Relaxed structures from a DFT study of these cases:
- a Ga dangling bond (backed by two As and one O) with added O near the interface of Al2O3 on cation-terminated In0.5Ga0.5As(001)
- a Ga dangling bond (backed by two As and one O) near the interface of Al2O3 on cation-terminated In0.5Ga0.5As(001)

They can include metastable forms and reference structures, such as a clean host or a free molecule. Learned potentials proposed many of the starting structures, and made any amorphous part.

A periodic cell (Al58As48Ga28HIn28O99, net moment 1 μB), relaxed in HSE06:
262
Lattice="11.849 0 0 0 11.7451 0 0.4268 0.5867 31.418" pbc="T T T"
In 6.527 5.611 0.025
In 0.498 0.101 0.074
Ga 9.096 3.121 0.079
O 7.879 10.578 0.119
Ga 2.659 3.286 0.224
In 11.439 6.578 0.259
In 6.152 0.045 0.447
Ga 2.928 9.163 0.85
Ga 8.974 9.256 0.827
As 4.4 4.715 1.515
As 7.655 1.798 1.655
As 10.268 4.695 1.656
As 7.538 7.45 1.748
As 1.693 1.661 1.836
As 1.552 7.461 1.818
As 10.557 10.76 1.874
As 4.45 10.62 2.008
In 0.058 3.213 3.114
In 5.941 3.253 3.072
Ga 9.033 0.355 3.211
Ga 3.12 6.074 3.169
Ga 8.902 6.065 3.236
In 6.016 8.951 3.28
In 0.091 9.103 3.304
Ga 3.03 0.338 3.39
As 1.699 4.632 4.622
As 7.646 10.533 4.62
As 4.481 1.793 4.717
As 10.325 1.83 4.704
As 7.533 4.62 4.685
As 4.348 7.583 4.722
As 10.315 7.565 4.671
As 1.695 10.537 4.779
In 6.051 0.239 6.123
In 11.903 0.303 6.141
Ga 3.05 3.216 6.144
In 0.112 6.12 6.103
Ga 8.973 9.069 6.12
Ga 8.938 3.223 6.171
In 5.99 6.13 6.151
Ga 3.039 9.074 6.214
As 7.603 1.724 7.632
As 1.671 1.753 7.61
As 4.399 4.674 7.629
As 10.34 4.687 7.606
As 1.657 7.595 7.634
As 7.587 7.624 7.602
As 10.328 10.543 7.598
As 4.432 10.554 7.625
Ga 3.037 0.279 9.06
Ga 8.977 0.256 9.077
In 6.008 3.21 9.08
In 11.919 3.208 9.084
Ga 3.039 6.139 9.078
Ga 8.974 6.163 9.052
In 5.997 9.072 9.097
In 11.901 9.074 9.078
As 4.401 1.749 10.53
As 1.651 4.707 10.544
As 7.607 4.71 10.532
As 7.611 10.534 10.544
As 1.649 10.556 10.524
As 10.339 1.725 10.56
As 4.411 7.577 10.56
As 10.319 7.602 10.567
In 6.035 0.301 11.967
In 11.921 0.251 12.043
Ga 3.043 3.249 11.96
Ga 8.971 3.234 11.982
Ga 2.991 9.048 11.951
Ga 8.935 9.051 12.027
In 6.043 6.159 12.058
In 11.927 6.156 12.053
As 4.431 10.493 13.316
As 1.682 1.802 13.421
As 7.567 1.833 13.439
As 4.418 4.671 13.47
As 10.326 4.669 13.522
As 1.63 7.662 13.53
As 10.28 10.518 13.484
As 7.617 7.608 13.587
Ga 3.139 0.282 14.687
Ga 8.913 0.322 14.847
Ga 3.064 6.166 14.894
In 5.963 9.16 14.941
In 5.956 3.208 15.008
In 12 3.255 14.987
In 11.752 9.009 15.04
Ga 8.976 6.082 15.068
As 1.654 10.683 16.074
As 4.516 1.463 16.331
As 10.256 1.767 16.329
As 7.435 10.807 16.334
As 1.816 4.684 16.415
As 4.426 7.603 16.4
As 7.62 4.563 16.531
As 10.323 7.478 16.669
Ga 2.783 9.052 17.49
Ga 3.086 2.888 17.634
Ga 8.684 9.147 17.558
In 0.532 0.476 17.811
In 6.339 6.434 17.792
Ga 8.897 2.901 18.078
In 0.424 6.12 18.103
O 1.394 7.991 18.18
O 7.252 8.17 18.349
In 6.075 0.414 18.35
O 1.593 2.14 18.563
O 10.677 11.684 18.599
O 7.886 1.521 18.926
O 4.338 3.336 18.937
O 9.835 4.002 19.135
O 2.705 10.005 19.112
O 8.601 10.073 19.217
O 3.441 6.059 19.528
O 4.28 0.702 19.585
O 0.757 4.734 19.717
Al 1.236 8.816 19.73
O 5.637 10.243 19.688
Al 4.601 4.828 19.8
O 6.099 5.807 19.788
Al 7.098 9.251 19.768
Al 10.103 10.77 20.006
Al 1.177 3.022 20.055
O 11.657 9.756 20.146
Al 3.952 10.786 20.14
O 11.935 7.284 20.479
Al 4.384 2.232 20.599
Al 8.075 1.462 20.742
O 11.516 2.468 20.76
Al 10.16 3.691 20.829
O 6.274 2.123 20.875
Al 3.194 6.842 21.021
O 2.384 8.354 21.007
O 9.77 0.53 21.126
O 2.627 2.982 21.068
Al 0.52 5.717 21.151
O 7.205 8.188 21.197
O 8.535 3.123 21.341
O 4.812 4.003 21.37
Al 6.249 6.675 21.369
Al 11.033 8.571 21.478
O 9.575 9.689 21.48
O 3.183 10.668 21.815
Al 6.749 3.655 21.85
O 10.908 5.007 21.882
O 7.459 11.916 21.887
O 2.153 5.706 21.961
O 4.625 6.925 22.019
Al 11.314 1.183 22.069
O 4.342 1.194 22.184
O 7.01 5.402 22.325
O 1.268 0.969 22.434
Al 3.093 4.117 22.446
O 9.938 7.454 22.457
Al 8.495 8.57 22.503
Al 2.215 9.289 22.516
Al 6.049 1.063 22.572
O 0.409 9.076 22.678
Al 9.067 11.41 22.802
Al 2.889 12.145 22.85
O 10.907 11.481 23.184
O 6.608 2.666 23.3
Al 10.336 5.959 23.324
O 11.175 2.369 23.369
O 1.687 3.789 23.622
O 4.202 4.789 23.687
O 2.954 8.14 23.666
O 8.553 9.94 23.709
Al 3.837 6.583 23.835
O 7.616 7.659 23.821
O 8.931 1.144 23.914
Al 1.116 2.115 23.883
Al 11.902 10.29 23.933
Al 7.415 5.939 23.995
O 1.884 10.387 24.137
O 9.05 5.165 24.205
O 6.258 12.187 24.342
O 2.856 1.343 24.379
O 11.763 6.31 24.354
Al 7.433 1.758 24.538
Al 1.217 5.118 24.734
O 5.263 6.805 24.815
Al 10.4 1.679 24.896
Al 8.191 8.912 25.121
Al 2.449 8.995 25.13
Al 5.094 4.738 25.244
O 6.867 4.8 25.212
O 12.182 1.465 25.326
O 2.656 5.955 25.262
O 11.058 9.555 25.283
O 6.375 9.539 25.417
O 9.48 7.572 25.568
Al 8.606 4.128 25.695
Al 11.411 7.753 25.663
O 10.281 3.345 25.825
Al 6.136 11.24 25.84
Al 3.751 1.509 25.899
Al 5.413 8.165 25.94
O 7.881 2.508 26.017
O 4.664 3.084 25.966
O 1.27 8.29 26.195
O 9.799 0.497 26.286
O 1.078 4.31 26.316
O 3.752 8.784 26.268
O 4.64 11.845 26.526
O 8.615 9.696 26.712
Al 10.308 10.503 26.722
Al 0.806 1.037 26.91
O 4.562 5.38 26.931
Al 2.657 5.111 27.024
O 11.168 6.556 27.021
Al 11.476 3.641 27.095
Al 9.401 6.646 27.054
O 6.595 7.48 27.118
O 12.141 11.169 27.101
O 2.46 1.493 27.153
O 8.738 5.043 27.242
O 6.996 12.051 27.209
Al 8.503 1.289 27.349
Al 2.626 8.092 27.613
Al 4.888 3.683 27.73
O 11.611 2.067 27.927
O 1.947 6.453 27.99
Al 7.661 8.83 28.045
O 3.14 3.821 28.224
Al 5.621 6.338 28.152
O 10.845 9.454 28.237
Al 5.46 12.129 28.34
Al 12.131 6.202 28.424
O 4.19 7.564 28.431
O 4.956 2.111 28.467
O 8.789 2.668 28.523
O 6.29 4.627 28.486
O 8.895 7.45 28.475
O 6.1 9.708 28.473
Al 0.39 10.399 28.645
Al 8.029 4.223 28.707
O 11.777 4.494 28.683
O 1.989 9.523 28.705
Al 3.135 1.968 28.775
O 9.264 12.055 28.831
O 3.766 11.907 29.146
Al 10.602 1.379 29.246
Al 5.224 8.565 29.442
Al 10.015 8.46 29.462
O 8.47 9.494 29.528
O 11.466 7.173 29.67
O 6.195 7.107 29.776
Al 3.067 10.482 29.755
Al 8.087 11.152 29.769
O 11.78 11.755 29.751
O 6.545 12.041 29.831
O 1.76 2.124 29.934
Al 0.652 3.516 30.004
O 8.328 4.74 30.438
O 10.9 2.668 30.568
O 4.205 9.382 30.591
H 4.155 3.232 30.694
O 1.49 4.624 31.072
O 10.463 8.767 31.191
O 2.178 10.789 31.242

A periodic cell (Al58As48Ga28H2In28O98), relaxed in r2SCAN:
262
Lattice="11.849 0 0 0 11.7451 0 0.4268 0.5867 31.418" pbc="T T T"
In 6.557 5.633 0.039
In 0.473 0.121 0.078
Ga 9.114 3.145 0.114
O 7.89 10.603 0.147
Ga 2.682 3.318 0.239
In 11.453 6.616 0.289
In 6.147 0.078 0.462
Ga 2.923 9.187 0.882
Ga 8.991 9.284 0.866
As 4.401 4.751 1.503
As 7.663 1.826 1.656
As 10.274 4.725 1.663
As 1.701 1.684 1.824
As 1.566 7.479 1.835
As 7.55 7.479 1.751
As 10.565 10.792 1.888
As 4.441 10.652 2.01
In 0.07 3.235 3.115
In 5.937 3.282 3.072
Ga 9.035 0.381 3.217
Ga 3.124 6.09 3.18
Ga 8.902 6.088 3.244
In 6.016 8.98 3.279
In 0.099 9.127 3.317
Ga 3.025 0.369 3.394
As 1.708 4.651 4.619
As 7.654 10.557 4.608
As 4.479 1.817 4.71
As 10.323 1.859 4.689
As 7.535 4.645 4.677
As 4.347 7.607 4.709
As 10.312 7.586 4.665
As 1.704 10.565 4.777
In 6.055 0.26 6.117
In 11.903 0.335 6.132
Ga 3.054 3.236 6.142
In 0.114 6.141 6.101
In 5.988 6.154 6.145
Ga 8.972 9.091 6.112
Ga 8.939 3.243 6.159
Ga 3.043 9.094 6.206
As 1.68 1.774 7.595
As 7.609 1.751 7.611
As 4.396 4.696 7.612
As 10.342 4.693 7.584
As 1.667 7.617 7.616
As 7.59 7.647 7.581
As 4.434 10.569 7.607
As 10.321 10.574 7.57
Ga 3.045 0.295 9.041
Ga 8.972 6.167 9.015
In 11.908 9.114 9.044
Ga 8.979 0.283 9.057
In 6.007 3.231 9.065
In 11.928 3.226 9.08
Ga 3.04 6.156 9.064
In 6 9.091 9.088
As 10.343 1.736 10.54
As 4.399 1.762 10.503
As 1.674 4.718 10.529
As 7.614 4.723 10.502
As 4.412 7.586 10.538
As 10.321 7.617 10.482
As 1.669 10.573 10.499
As 7.611 10.572 10.511
Ga 8.937 9.046 11.935
Ga 3.005 9.064 11.931
In 6.038 0.335 11.956
In 11.947 0.274 12.025
Ga 8.975 3.248 11.96
Ga 3.059 3.25 11.958
In 6.038 6.156 12.041
In 11.928 6.198 11.984
As 4.423 10.522 13.299
As 1.682 1.837 13.424
As 7.579 1.844 13.425
As 10.3 4.763 13.426
As 10.313 10.456 13.38
As 4.455 4.642 13.476
As 1.657 7.654 13.487
As 7.61 7.661 13.508
Ga 3.134 0.298 14.686
Ga 8.956 12.002 14.706
In 11.937 3.373 14.891
Ga 3.095 6.163 14.852
In 5.955 9.16 14.909
Ga 8.893 6.106 14.993
In 11.79 9.006 14.995
In 6.079 3.29 15.086
As 10.389 1.652 16.069
As 1.718 10.622 16.088
As 4.544 1.478 16.316
As 7.499 10.777 16.272
As 1.841 4.665 16.368
As 4.448 7.57 16.392
As 7.831 4.565 16.574
As 10.343 7.452 16.597
In 0.413 0.536 17.544
Ga 2.837 9.014 17.483
Ga 8.709 9.083 17.495
Ga 3.05 2.842 17.612
In 6.413 6.372 17.694
In 0.488 6.128 18.038
O 1.403 8.004 18.193
Ga 9.544 1.721 18.33
O 7.272 8.137 18.313
In 6.07 12.059 18.293
O 1.522 2.133 18.534
O 10.647 11.961 18.82
O 4.296 3.314 18.935
H 9.853 3.083 18.996
O 7.908 1.139 19.071
O 2.744 9.969 19.127
O 8.673 10 19.185
O 3.358 6.029 19.511
O 4.304 0.678 19.616
O 0.609 4.722 19.713
Al 4.57 4.835 19.748
Al 1.251 8.877 19.709
Al 7.133 9.211 19.722
O 5.66 10.197 19.677
O 6.055 5.826 19.756
Al 1.104 3.018 20.025
Al 10.075 10.766 20.049
O 11.653 9.805 20.134
Al 3.982 10.76 20.138
O 11.873 7.292 20.52
Al 4.359 2.239 20.565
Al 8.031 1.467 20.824
O 6.289 2.183 20.897
O 11.52 2.459 20.891
Al 3.139 6.83 20.999
O 2.333 8.346 21.024
O 2.566 2.967 21.05
O 9.76 0.503 21.249
Al 0.443 5.713 21.156
O 7.209 8.181 21.192
O 4.757 4.021 21.349
Al 6.213 6.683 21.33
O 8.586 3.115 21.481
Al 11.029 8.586 21.49
O 9.57 9.699 21.501
O 3.199 10.649 21.834
Al 10.307 3.391 21.902
Al 6.699 3.685 21.89
O 2.104 5.695 21.952
O 4.583 6.923 21.999
O 7.414 11.933 21.969
Al 11.358 1.05 22.093
O 10.967 5.027 22.146
O 4.31 1.228 22.191
O 6.957 5.424 22.335
Al 3.067 4.12 22.397
O 1.262 0.949 22.535
O 9.938 7.503 22.514
Al 8.475 8.587 22.51
Al 2.208 9.277 22.528
Al 6.003 1.089 22.614
O 0.397 9.138 22.687
Al 9.016 11.44 22.877
Al 2.915 12.104 22.876
O 10.939 2.401 23.27
O 10.884 11.52 23.331
O 6.542 2.697 23.351
Al 10.317 6.095 23.484
O 1.645 3.782 23.626
O 4.17 4.766 23.678
O 2.942 8.133 23.685
O 8.54 9.95 23.74
Al 3.838 6.574 23.809
O 7.615 7.669 23.836
O 8.829 1.154 23.995
Al 1.26 2.097 23.953
Al 7.346 5.959 24.01
Al 11.907 10.291 23.998
O 9.013 5.167 24.207
O 1.9 10.397 24.175
O 6.159 0.466 24.388
O 2.889 1.324 24.414
O 11.789 6.38 24.448
Al 7.327 1.788 24.622
Al 1.215 5.135 24.749
O 5.289 6.784 24.773
Al 10.326 1.661 24.924
Al 8.191 8.901 25.138
Al 5.07 4.707 25.238
O 6.845 4.788 25.227
Al 2.473 8.996 25.159
O 12.132 1.512 25.273
O 2.668 5.95 25.273
O 11.05 9.542 25.324
O 6.371 9.522 25.41
O 9.492 7.54 25.564
Al 8.572 4.139 25.711
Al 11.444 7.77 25.736
O 10.256 3.351 25.805
Al 3.778 1.479 25.948
Al 5.427 8.135 25.926
Al 6.108 11.207 25.861
O 4.681 3.056 25.967
O 7.843 2.527 26.088
O 1.291 8.313 26.24
O 9.785 0.494 26.303
O 1.065 4.306 26.319
O 3.778 8.748 26.284
O 4.608 11.782 26.567
O 8.607 9.677 26.729
Al 10.29 10.501 26.752
Al 0.776 1.061 26.883
O 4.57 5.373 26.929
Al 2.658 5.108 27.04
O 2.437 1.499 27.144
Al 11.444 3.666 27.102
Al 9.405 6.644 27.078
O 11.171 6.566 27.07
O 6.601 7.462 27.112
O 12.14 11.182 27.078
O 6.981 12.039 27.203
O 8.749 5.036 27.261
Al 8.483 1.274 27.38
Al 2.635 8.089 27.648
Al 4.902 3.671 27.739
O 11.575 2.076 27.894
O 1.947 6.446 28.006
Al 7.647 8.82 28.072
O 3.148 3.812 28.22
Al 5.628 6.33 28.168
O 10.844 9.464 28.246
O 4.95 2.081 28.441
Al 5.448 12.086 28.366
O 6.303 4.61 28.497
Al 12.136 6.203 28.473
O 4.189 7.543 28.468
O 8.896 7.455 28.491
O 6.073 9.708 28.464
O 8.838 2.656 28.555
Al 0.392 10.424 28.642
Al 8.048 4.213 28.735
O 11.767 4.495 28.698
O 1.988 9.527 28.715
Al 3.122 1.962 28.784
O 9.257 12.036 28.828
Al 10.566 1.419 29.244
O 3.745 11.91 29.171
Al 10.016 8.473 29.487
Al 5.218 8.566 29.469
O 8.454 9.492 29.549
O 11.462 7.192 29.694
O 11.767 11.782 29.732
O 6.233 7.126 29.765
Al 3.05 10.482 29.788
Al 8.097 11.153 29.808
O 6.548 12.031 29.835
O 1.743 2.134 29.922
Al 0.655 3.535 30.031
O 8.356 4.754 30.44
O 10.91 2.68 30.584
O 4.203 9.392 30.613
H 4.14 3.24 30.682
O 1.512 4.66 31.06
O 10.48 8.816 31.202
O 2.149 10.787 31.262
